r2SCAN meta-GGA run on ZrSnO4 (space group Cmmm) finished: lattice parameter a = 6.799 angstrom, lattice parameter b = 6.866 angstrom, lattice parameter c = 3.218 angstrom, ρ = 6.056 g/cm³, mean nearest-neighbor separation = 2.074 angstrom, Zr–neighbour distance averaged over the 6 closest atoms = 2.098 angstrom
r2SCAN meta-GGA run on WC-type ZrSe finished: lattice parameter a = 3.579 angstrom, lattice parameter c = 3.628 angstrom, ρ = 7.024 g/cm³, mean nearest-neighbor separation = 2.749 angstrom, Se–neighbour distance averaged over the 6 closest atoms = 2.749 angstrom
r2SCAN meta-GGA run on Cu4Zr2Se3S3 (space group Cm, No. 8) finished: lattice parameter a = 19.06 angstrom, lattice parameter b = 3.812 angstrom, lattice parameter c = 6.729 angstrom, ρ = 5.284 g/cm³, mean nearest-neighbor separation = 2.342 angstrom, conventional unit cell angle β = 98.28 deg
r2SCAN meta-GGA run on Sn2CN4 (space group Aea2, No. 41) finished: lattice parameter a = 6.243 angstrom, lattice parameter b = 15.13 angstrom, lattice parameter c = 5.639 angstrom, ρ = 3.810 g/cm³, mean nearest-neighbor separation = 1.673 angstrom
HSE06 hybrid DFT run on silica (space group C2, No. 5) finished: lattice parameter a = 5.105 angstrom, lattice parameter b = 8.737 angstrom, lattice parameter c = 8.367 angstrom, ρ = 2.139 g/cm³, mean nearest-neighbor separation = 1.608 angstrom, conventional unit cell angle β = 91.52 deg; vs measured: SiO2 (amorphous, fused quartz fiber): density = 2.2 g/cm³
r2SCAN meta-GGA run on InGa3Al2N6 (space group C222, No. 21) finished: lattice parameter a = 4.539 angstrom, lattice parameter b = 13.61 angstrom, lattice parameter c = 4.536 angstrom, ρ = 5.477 g/cm³, mean nearest-neighbor separation = 1.935 angstrom
r2SCAN meta-GGA run on Ga2Al3N5 (space group R3m, No. 160), -2.4% biaxial strain in the (0001) plane finished: lattice parameter a = 3.052 angstrom, lattice parameter c = 38.67 angstrom, ρ = 4.637 g/cm³, mean nearest-neighbor separation = 1.879 angstrom, shortest N nearest-neighbour distance = 1.870 angstrom, distance from nitrogen to the furthest atom in its first coordination sphere = 1.952 angstrom
r2SCAN meta-GGA run on Pt3Al (space group I4/mcm) finished: lattice parameter a = 5.471 angstrom, lattice parameter c = 7.884 angstrom, ρ = 17.23 g/cm³, mean nearest-neighbor separation = 2.598 angstrom; vs measured: Pt3Al (phase not stated): density = 17.453 g/cm³ (X-ray)
r2SCAN meta-GGA run on Rb2ThAu2Se4 (space group C2/m, No. 12) finished: lattice parameter a = 16.23 angstrom, lattice parameter b = 4.361 angstrom, lattice parameter c = 8.093 angstrom, ρ = 6.876 g/cm³, mean nearest-neighbor separation = 2.818 angstrom, conventional unit cell angle β = 110.3 deg
r2SCAN meta-GGA run on Cu2CdSnS2Te2 (space group Fmm2, No. 42), at 2 GPa finished: lattice parameter a = 8.263 angstrom, lattice parameter b = 8.290 angstrom, lattice parameter c = 11.52 angstrom, ρ = 5.703 g/cm³, mean nearest-neighbor separation = 2.423 angstrom, shortest Sn nearest-neighbour distance = 2.476 angstrom
r2SCAN meta-GGA run on B2 LaTl finished: lattice parameter a = 3.974 angstrom, ρ = 9.081 g/cm³, mean nearest-neighbor separation = 3.442 angstrom, Tl–neighbour distance averaged over the 8 closest atoms = 3.442 angstrom; vs measured: a = 3.936 Å (B2)
r2SCAN meta-GGA run on Ta4CoSi (space group I422) finished: lattice parameter a = 6.155 angstrom, lattice parameter c = 4.973 angstrom, ρ = 14.29 g/cm³, mean nearest-neighbor separation = 2.579 angstrom, shortest Co nearest-neighbour distance = 2.487 angstrom, distance from cobalt to the furthest atom in its first coordination sphere = 2.625 angstrom
r2SCAN meta-GGA run on CoPt2Ni (space group P2/m) finished: lattice parameter a = 4.530 angstrom, lattice parameter b = 2.709 angstrom, lattice parameter c = 4.673 angstrom, ρ = 15.66 g/cm³, mean nearest-neighbor separation = 2.637 angstrom, conventional unit cell angle β = 110.1 deg
HSE06 hybrid DFT run on InGa3PSb2As (space group Pmm2, No. 25) finished: lattice parameter a = 4.225 angstrom, lattice parameter b = 8.405 angstrom, lattice parameter c = 5.974 angstrom, ρ = 5.271 g/cm³, mean nearest-neighbor separation = 2.514 angstrom, shortest P nearest-neighbour distance = 2.427 angstrom
HSE06 hybrid DFT run on KLuO2 (space group P63/mmc, No. 194) finished: lattice parameter a = 3.383 angstrom, lattice parameter c = 12.41 angstrom, ρ = 6.646 g/cm³, mean nearest-neighbor separation = 2.388 angstrom, shortest Lu nearest-neighbour distance = 2.261 angstrom, distance from lutetium to the furthest atom in its first coordination sphere = 2.261 angstrom
r2SCAN meta-GGA run on Li2BaAsP (space group I4mm, No. 107) finished: lattice parameter a = 4.496 angstrom, ρ = 4.073 g/cm³, mean nearest-neighbor separation = 2.694 angstrom
r2SCAN meta-GGA run on SrAuIn2Ge (space group I4mm, No. 107), +0.5% uniaxial strain along [110] finished: lattice parameter a = 4.561 angstrom, lattice parameter c = 11.86 angstrom, ρ = 7.897 g/cm³, mean nearest-neighbor separation = 2.812 angstrom, shortest Au nearest-neighbour distance = 2.519 angstrom, distance from gold to the furthest atom in its first coordination sphere = 2.800 angstrom
r2SCAN meta-GGA run on LaMo2Si2C (space group P4/mmm, No. 123) finished: lattice parameter a = 4.236 angstrom, lattice parameter c = 5.479 angstrom, ρ = 6.738 g/cm³, mean nearest-neighbor separation = 2.338 angstrom
r2SCAN meta-GGA run on BaLaAl2Ge2 (space group P-3m1) finished: lattice parameter a = 4.292 angstrom, lattice parameter c = 9.757 angstrom, ρ = 5.073 g/cm³, mean nearest-neighbor separation = 2.802 angstrom
HSE06 hybrid DFT run on scheelite-type zirconium silicate, +1.6% biaxial strain in the (001) plane finished: lattice parameter a = 4.804 angstrom, lattice parameter c = 10.34 angstrom, ρ = 5.102 g/cm³, mean nearest-neighbor separation = 1.744 angstrom, shortest Si nearest-neighbour distance = 1.657 angstrom, distance from silicon to the furthest atom in its first coordination sphere = 1.657 angstrom; vs measured: unstrained ZrSiO4 (reidite, scheelite type, I41/a): density = 5.16 g/cm³; unstrained ZrSiO4 (scheelite type, I41/a): a = 4.73, c = 10.48 Å
r2SCAN meta-GGA run on Rb2LiRhBr6 (space group P-3m1), +1% uniaxial strain along [11-20] finished: lattice parameter a = 7.380 angstrom, lattice parameter c = 6.426 angstrom, ρ = 4.138 g/cm³, mean nearest-neighbor separation = 2.746 angstrom, shortest Rb nearest-neighbour distance = 3.604 angstrom, distance from rubidium to the furthest atom in its first coordination sphere = 3.730 angstrom
r2SCAN meta-GGA run on W3VSi2C6 (space group P3m1, No. 156), at 2.5 GPa finished: lattice parameter a = 3.100 angstrom, lattice parameter c = 16.77 angstrom, ρ = 8.697 g/cm³, mean nearest-neighbor separation = 1.939 angstrom, shortest Si nearest-neighbour distance = 1.873 angstrom, distance from silicon to the furthest atom in its first coordination sphere = 1.948 angstrom
r2SCAN meta-GGA run on Sc4Ir3 (space group R-3m, No. 166) finished: lattice parameter a = 4.518 angstrom, lattice parameter c = 22.08 angstrom, ρ = 9.655 g/cm³, mean nearest-neighbor separation = 2.747 angstrom
r2SCAN meta-GGA run on TiNi5 (space group Cmmm, No. 65), -2% uniaxial strain along [001] finished: lattice parameter a = 3.556 angstrom, lattice parameter b = 10.65 angstrom, lattice parameter c = 3.491 angstrom, ρ = 8.572 g/cm³, mean nearest-neighbor separation = 2.470 angstrom, shortest Ni nearest-neighbour distance = 2.458 angstrom